formula  system  theory  remark  result
amorphous indium gallium zinc oxide with an atomic ratio of In:Ga:Zn = 1:1:2  In atom (neighbours O at 2.01, 2.10, 2.21, 2.23 and 2.28 Å; nearest metal Zn at 3.01 Å; 2.24 Å from the defect) at an O vacancy (charge +1; the missing O was bonded to 1 In, 1 Ga and 2 Zn; nearest metals Zn at 1.9 Å, Zn at 1.9 Å, In at 2.2 Å, Ga at 2.9 Å and Ga at 3.6 Å)  HSE06 on r2SCAN geometries  a learned potential made the glass; it may ionize in a larger cell; this form is never the stable one in HSE06  site-projected s spin magnetisation (PAW sphere) 0.008 electrons; p-orbital spin population in the atom's PAW sphere 0.012 electrons; on-site d spin population (PAW sphere) 0.008 electrons
amorphous In-Ga mixed oxide with a molar In-to-Ga ratio of 1:2  O atom (neighbours Ga at 1.89 Å (which has 3 O), Ga at 1.93 Å (4 O), Ga at 2.09 Å (5 O), In at 2.35 Å (6 O); 3.69 Å from the defect) at an O vacancy holding one H (charge 0; as H on metal; the missing O was bonded to 2 Ga; nearest metals Ga at 1.6 Å, Ga at 1.9 Å, Ga at 2.6 Å, In at 3.2 Å and Ga at 3.5 Å)  LAK on r2SCAN geometries  a learned potential made the glass; it may ionize in a larger cell; this form is never the stable one in HSE06  site-projected s spin magnetisation (PAW sphere) 0.006 electrons; p-orbital spin population in the atom's PAW sphere 0.053 electrons
a-InGaZnO₄ obtained at a quenching rate of 270 K ps⁻¹  In atom (neighbours O at 2.05, 2.10, 2.10, 2.18 and 2.35 Å; H at 2.30 Å; nearest metal Zn at 3.15 Å; 2.3 Å from the defect) at interstitial H (charge 0; as H on metal; nearest metals Zn at 1.8 Å, Zn at 2.0 Å, In at 2.3 Å, Ga at 2.7 Å and Ga at 3.1 Å)  HSE06 on r2SCAN geometries  a learned potential made the glass; this form is never the stable one in HSE06  site-projected s spin magnetisation (PAW sphere) -0.005 electrons; p-orbital spin population in the atom's PAW sphere -0.006 electrons; on-site d spin population (PAW sphere) 0.002 electrons
amorphous Ga-Zn mixed oxide with a molar Ga-to-Zn ratio of 5:1  O atom (neighbours Zn at 1.94 Å (which has 4 O), Ga at 1.96 Å (5 O), Ga at 2.06 Å (4 O), Zn at 2.16 Å (4 O); 3.0 Å from the defect) at an O vacancy holding two H (charge +1; as one H on metal and a hydroxyl; the missing O was bonded to 3 Ga; nearest metals Ga at 1.8 Å, Ga at 1.9 Å, Ga at 2.3 Å, Zn at 2.8 Å and Ga at 3.0 Å)  HSE06 on r2SCAN geometries  a learned potential made the glass; this form is never the stable one in HSE06  site-projected s spin magnetisation (PAW sphere) 0.010 electrons; p-orbital spin population in the atom's PAW sphere 0.065 electrons
amorphous In-Zn oxide (In:Zn = 1:2)  In atom (neighbours O at 2.13, 2.14 and 2.15 Å; nearest metal Zn at 2.84 Å; 4.09 Å from the defect) with the most spin in its sphere at an O vacancy holding one H (charge 0; as H on metal; the missing O was bonded to 4 Zn; nearest metals Zn at 1.7 Å, Zn at 1.8 Å, Zn at 2.3 Å, Zn at 3.2 Å and Zn at 3.4 Å)  HSE06 on r2SCAN geometries  a learned potential made the glass; this form is never the stable one in HSE06  site-projected s spin magnetisation (PAW sphere) 0.202 electrons; p-orbital spin population in the atom's PAW sphere 0.088 electrons; on-site d spin population (PAW sphere) -0.001 electrons
amorphous In-Zn mixed oxide with a molar In-to-Zn ratio of 1:3  In atom (neighbours O at 2.12, 2.12, 2.13, 2.16 and 2.30 Å; nearest metal Zn at 2.86 Å; 4.74 Å from the defect) at an O vacancy (charge +1; the missing O was bonded to 2 In and 2 Zn; nearest metals Zn at 1.8 Å, Zn at 2.3 Å, In at 2.4 Å, In at 2.6 Å and Zn at 2.8 Å)  HSE06 on r2SCAN geometries  a learned potential made the glass; it may ionize in a larger cell; this form is never the stable one in HSE06  site-projected s spin magnetisation (PAW sphere) 0.006 electrons; p-orbital spin population in the atom's PAW sphere 0.001 electrons; on-site d spin population (PAW sphere) 0.000 electrons
amorphous indium gallium zinc oxide with an atomic ratio of In:Ga:Zn = 3:1:1  O atom (neighbours Ga at 1.90 Å (which has 4 O), In at 2.27 Å (6 O), In at 2.37 Å (4 O), In at 2.40 Å (5 O); 3.03 Å from the defect) at an O vacancy (charge +1; the missing O was bonded to 3 In and 1 Ga; nearest metals In at 1.9 Å, Ga at 2.0 Å, In at 2.7 Å, In at 2.7 Å and In at 3.6 Å)  r2SCAN  a learned potential made the glass; this form is never the stable one in HSE06  site-projected s spin magnetisation (PAW sphere) 0.006 electrons; p-orbital spin population in the atom's PAW sphere 0.058 electrons
amorphous indium gallium zinc oxide with an atomic ratio of In:Ga:Zn = 3:1:2  In atom (neighbours O at 2.10, 2.11, 2.14, 2.19 and 2.33 Å; nearest metal Zn at 2.90 Å; 1.91 Å from the defect) at an O vacancy (charge +1; the missing O was bonded to 2 In, 1 Ga and 1 Zn; nearest metals In at 1.7 Å, In at 1.9 Å, Ga at 2.2 Å, Zn at 3.0 Å and Ga at 3.4 Å)  r2SCAN  a learned potential made the glass; it may ionize in a larger cell; this form is never the stable one in HSE06  site-projected s spin magnetisation (PAW sphere) 0.031 electrons; p-orbital spin population in the atom's PAW sphere 0.035 electrons; on-site d spin population (PAW sphere) 0.011 electrons
amorphous Ga-Zn mixed oxide with a molar Ga-to-Zn ratio of 1:1  H atom (neighbours Zn at 1.69 Å (which has 3 O), Zn at 1.69 Å (3 O); nearest O at 2.68 and 2.79 Å) at an O vacancy holding one H (charge 0; as H on metal; the missing O was bonded to 2 Ga and 2 Zn; nearest metals Zn at 1.9 Å, Zn at 2.0 Å, Ga at 2.4 Å, Ga at 2.4 Å and Zn at 3.1 Å)  HSE06 on r2SCAN geometries  a learned potential made the glass; this form is never the stable one in HSE06  site-projected s spin magnetisation (PAW sphere) 0.002 electrons
amorphous Ga-Zn mixed oxide with a molar Ga-to-Zn ratio of 1:2  Zn atom (neighbours O at 1.93, 2.07, 2.10 and 2.20 Å; nearest metal Ga at 2.86 Å; 1.91 Å from the defect) at an O vacancy (charge +1; the missing O was bonded to 2 Ga and 1 Zn; nearest metals Ga at 1.7 Å, Zn at 1.9 Å, Zn at 2.5 Å, Ga at 3.2 Å and Zn at 3.6 Å)  r2SCAN  a learned potential made the glass; this form is never the stable one in HSE06  site-projected s spin magnetisation (PAW sphere) 0.021 electrons; p-orbital spin population in the atom's PAW sphere 0.029 electrons; on-site d spin population (PAW sphere) 0.017 electrons
amorphous In-Zn mixed oxide with a molar In-to-Zn ratio of 5:1  O atom (neighbours In at 2.05 Å (which has 5 O), In at 2.20 Å (5 O), In at 2.23 Å (6 O); 2.36 Å from the defect) at an O vacancy (charge +1; the missing O was bonded to 3 In; nearest metals In at 1.9 Å, In at 2.0 Å, In at 2.1 Å, In at 3.5 Å and In at 3.8 Å)  LAK on r2SCAN geometries  a learned potential made the glass; it may ionize in a larger cell; this form is never the stable one in HSE06  site-projected s spin magnetisation (PAW sphere) 0.006 electrons; p-orbital spin population in the atom's PAW sphere 0.038 electrons
amorphous indium gallium zinc oxide with an atomic ratio of In:Ga:Zn = 3:2:1  Ga atom (neighbours O at 1.82, 1.87, 1.88 and 1.90 Å; nearest metal Zn at 2.99 Å; 2.31 Å from the defect) at an O vacancy (charge +1; the missing O was bonded to 2 In and 2 Ga; nearest metals In at 2.1 Å, Ga at 2.3 Å, In at 2.3 Å, Ga at 2.4 Å and In at 3.0 Å)  HSE06 on r2SCAN geometries  a learned potential made the glass; it may ionize in a larger cell; this form is never the stable one in HSE06  site-projected s spin magnetisation (PAW sphere) 0.005 electrons; p-orbital spin population in the atom's PAW sphere 0.003 electrons; on-site d spin population (PAW sphere) 0.003 electrons
amorphous indium gallium zinc oxide with an atomic ratio of In:Ga:Zn = 2:1:1  In atom (neighbours O at 2.11, 2.13, 2.16, 2.18 and 2.34 Å; nearest metal Zn at 2.96 Å; 2.08 Å from the defect) with the most spin in its sphere at an O vacancy (charge +1; the missing O was bonded to 3 In and 1 Zn; nearest metals In at 2.1 Å, Zn at 2.2 Å, In at 2.2 Å, In at 2.6 Å and Ga at 3.3 Å)  r2SCAN  a learned potential made the glass; it may ionize in a larger cell; this form is never the stable one in HSE06  site-projected s spin magnetisation (PAW sphere) 0.051 electrons; p-orbital spin population in the atom's PAW sphere 0.035 electrons; on-site d spin population (PAW sphere) 0.008 electrons
amorphous indium gallium zinc oxide with an atomic ratio of In:Ga:Zn = 1:2:1  In atom (neighbours O at 2.09, 2.14, 2.17, 2.21 and 2.27 Å; nearest metal Ga at 2.97 Å; 2.28 Å from the defect) with the most spin in its sphere at an O vacancy (charge +1; the missing O was bonded to 2 In, 1 Ga and 1 Zn; nearest metals Zn at 2.1 Å, In at 2.2 Å, In at 2.3 Å, Ga at 2.5 Å and In at 3.3 Å)  HSE06 on r2SCAN geometries  a learned potential made the glass; this form is never the stable one in HSE06  site-projected s spin magnetisation (PAW sphere) 0.059 electrons; p-orbital spin population in the atom's PAW sphere 0.050 electrons; on-site d spin population (PAW sphere) 0.014 electrons
amorphous indium gallium zinc oxide with an atomic ratio of In:Ga:Zn = 1:3:2  Ga atom (neighbours O at 1.81, 1.84, 1.85 and 1.90 Å; nearest metal Ga at 2.81 Å; 4.28 Å from the defect) at interstitial H (charge 0; as H on metal; nearest metals Zn at 1.7 Å, Ga at 2.8 Å, Ga at 2.8 Å, Zn at 3.0 Å and Zn at 3.1 Å)  HSE06 on r2SCAN geometries  a learned potential made the glass; the structure isn't a minimum in HSE06; this form is never the stable one in HSE06  site-projected s spin magnetisation (PAW sphere) 0.002 electrons; p-orbital spin population in the atom's PAW sphere 0.003 electrons; on-site d spin population (PAW sphere) 0.001 electrons
amorphous indium gallium zinc oxide with an atomic ratio of In:Ga:Zn = 1:1:4  H atom (neighbours Zn at 1.78 Å (which has 4 O), Zn at 1.79 Å (3 O); nearest O at 2.38 and 2.42 Å) with the most spin in its sphere at interstitial H (charge 0; as H on metal; nearest metals Zn at 1.8 Å, Zn at 1.8 Å, Ga at 3.1 Å, In at 3.1 Å and Zn at 3.2 Å)  LAK on r2SCAN geometries  a learned potential made the glass; the structure isn't a minimum in HSE06; this form is never the stable one in HSE06  site-projected s spin magnetisation (PAW sphere) 0.176 electrons
amorphous indium gallium zinc oxide with an atomic ratio of In:Ga:Zn = 5:1:6  Zn atom (neighbours O at 1.96, 1.97, 2.14, 2.14 and 2.15 Å; nearest metal Zn at 2.85 Å; 4.08 Å from the defect) at interstitial H (charge 0; as H on metal; nearest metals Zn at 1.7 Å, Zn at 1.7 Å, In at 3.0 Å, Ga at 3.3 Å and Zn at 3.7 Å)  r2SCAN  a learned potential made the glass; the structure isn't a minimum in HSE06; this form is never the stable one in HSE06  site-projected s spin magnetisation (PAW sphere) -0.003 electrons; p-orbital spin population in the atom's PAW sphere -0.001 electrons; on-site d spin population (PAW sphere) 0.018 electrons
amorphous Ga-Zn mixed oxide with a molar Ga-to-Zn ratio of 1:5  Zn atom (neighbours O at 1.97, 1.98, 2.01 and 2.02 Å; nearest metal Zn at 3.03 Å; 2.3 Å from the defect) at an O vacancy holding two H (charge +1; as two H on metals; the missing O was bonded to 2 Ga and 1 Zn; nearest metals Ga at 1.7 Å, Zn at 1.8 Å, Ga at 2.9 Å, Zn at 3.5 Å and Zn at 3.5 Å)  HSE06 on r2SCAN geometries  a learned potential made the glass; this form is never the stable one in HSE06  site-projected s spin magnetisation (PAW sphere) -0.004 electrons; p-orbital spin population in the atom's PAW sphere -0.004 electrons; on-site d spin population (PAW sphere) 0.008 electrons
amorphous indium gallium zinc oxide with an atomic ratio of In:Ga:Zn = 2:1:2  In atom (neighbours O at 2.01, 2.07, 2.08 and 2.09 Å; nearest metal Zn at 3.07 Å; 2.09 Å from the defect) at an O vacancy (charge +1; the missing O was bonded to 2 In and 1 Zn; nearest metals In at 2.0 Å, In at 2.1 Å, Zn at 2.3 Å, Zn at 2.9 Å and Ga at 3.6 Å)  HSE06 on r2SCAN geometries  a learned potential made the glass; it may ionize in a larger cell; this form is never the stable one in HSE06  site-projected s spin magnetisation (PAW sphere) 0.026 electrons; p-orbital spin population in the atom's PAW sphere 0.020 electrons; on-site d spin population (PAW sphere) 0.009 electrons
amorphous In-Ga mixed oxide with a molar In-to-Ga ratio of 3:1  In atom (neighbours O at 2.07, 2.09, 2.11, 2.13 and 2.36 Å; nearest metal In at 3.26 Å; 1.96 Å from the defect) at an O vacancy holding one H (charge 0; as H on metal; the missing O was bonded to 4 In; nearest metals In at 1.9 Å, In at 2.0 Å, In at 2.4 Å, In at 3.8 Å and In at 3.8 Å)  LAK on r2SCAN geometries  a learned potential made the glass; it may ionize in a larger cell; this form is never the stable one in HSE06  site-projected s spin magnetisation (PAW sphere) 0.014 electrons; p-orbital spin population in the atom's PAW sphere 0.012 electrons; on-site d spin population (PAW sphere) 0.007 electrons
amorphous In-Zn mixed oxide with a molar In-to-Zn ratio of 1:5  In atom (neighbours O at 2.07, 2.08, 2.12, 2.20 and 2.21 Å; nearest metal Zn at 2.89 Å; 4.27 Å from the defect) at interstitial H (charge 0; as H on metal; nearest metals Zn at 1.7 Å, Zn at 1.7 Å, In at 2.8 Å, Zn at 3.0 Å and In at 3.0 Å)  r2SCAN  a learned potential made the glass; the structure isn't a minimum in HSE06; this form is never the stable one in HSE06  site-projected s spin magnetisation (PAW sphere) -0.001 electrons; p-orbital spin population in the atom's PAW sphere 0.000 electrons; on-site d spin population (PAW sphere) 0.002 electrons
amorphous indium gallium zinc oxide with an atomic ratio of In:Ga:Zn = 1:3:6  Zn atom (neighbours O at 1.95, 1.96, 1.96 and 2.13 Å; nearest metal Ga at 2.88 Å; 3.63 Å from the defect) at an O vacancy (charge +1; the missing O was bonded to 1 In, 2 Ga and 1 Zn; nearest metals Ga at 1.7 Å, Zn at 1.9 Å, In at 2.5 Å, Ga at 2.7 Å and Ga at 3.0 Å)  HSE06 on r2SCAN geometries  a learned potential made the glass; it may ionize in a larger cell; this form is never the stable one in HSE06  site-projected s spin magnetisation (PAW sphere) 0.007 electrons; p-orbital spin population in the atom's PAW sphere 0.003 electrons; on-site d spin population (PAW sphere) 0.000 electrons
amorphous indium gallium zinc oxide with an atomic ratio of In:Ga:Zn = 1:4:1  O atom (neighbours Ga at 1.84 Å (which has 3 O), Ga at 1.85 Å (4 O), Zn at 1.98 Å (4 O); 3.17 Å from the defect) at an O vacancy (charge +1; the missing O was bonded to 2 Ga and 1 Zn; nearest metals Zn at 1.8 Å, Ga at 1.8 Å, Ga at 2.3 Å, Zn at 3.5 Å and In at 3.6 Å)  r2SCAN  a learned potential made the glass; this form is never the stable one in HSE06  site-projected s spin magnetisation (PAW sphere) 0.005 electrons; p-orbital spin population in the atom's PAW sphere 0.076 electrons
non-crystalline In₂O₃  In atom (neighbours O at 2.04, 2.10, 2.10 and 2.32 Å; nearest metal In at 3.16 Å; 1.62 Å from the defect) at an O vacancy holding one H (charge 0; as H on metal; the missing O was bonded to 3 In; nearest metals In at 1.6 Å, In at 2.1 Å, In at 2.4 Å, In at 3.1 Å and In at 3.8 Å)  r2SCAN  a learned potential made the glass; this form is never the stable one in HSE06  site-projected s spin magnetisation (PAW sphere) 0.042 electrons; p-orbital spin population in the atom's PAW sphere 0.040 electrons; on-site d spin population (PAW sphere) 0.011 electrons